At the LDA level, InAl3P3As (P3m1) shows an atomic volume of 21.7 Å³/atom.
According to mBEEF, rhombohedral LaAgSeTe (R-3m) has a hole eff. mass (directional harmonic avg.) of 0.895 m_e.